Crystal & Symmetry & System & Theory & Remark & Result \\
\hline
Pd6SiSb2 & P31m, no. 157 & - & HISS & - & density of states within about 0.4 eV of the Fermi level 0.256 states/eV per atom \\
YCuS2(001) surface & P212121, no. 19 & 6.2 Å thick layer & HSE06+BSE & - & binding energy of the lowest direct exciton 1.086 eV; energy of the lowest bright exciton 1.762 eV \\
RbCaBrI2(010) surface & P21/m, no. 11 & 6.9 Å thick layer & hybrid DFT (HSE06) & - & ionization energy 6.6 eV \\
Ti6Ga2P & P-62m, no. 189 & Ge at the Ga position, 1 of 6 replaced & vdW-DF3-opt2 & - & density of states within about 0.4 eV of the Fermi level 0.899 states/eV per atom \\
AgAuCl4 & - & neutral Cl vacancy defect (2-fold site) in a sheet, 36-atom supercell & hybrid DFT (HSE06) & doubtful & ionization energy 7.7 eV \\
Cu3V2O8 & P21/c & Ga substituting for Cu (site 1 of 2), 1 in 6 & DFT-PBEsol & not the ground state & density of states within about 0.4 eV of the Fermi level 0.275 states/eV per atom; spin polarisation near the Fermi level -60.00 %; net spin moment of the cell 3.998 μB; largest spin moment on one atom 0.536 μB \\
RbNa2TaSe4(100) surface & I-42m, no. 121 & 11.3 Å thick layer & BEEF-vdW & - & ionization energy 6.0 eV \\
NbNi2Te2Se & P21/m, no. 11 & - & SCAN+rVV10 & doubtful: it includes the strain energy of another functional's geometry & formation energy -0.5 eV/atom \\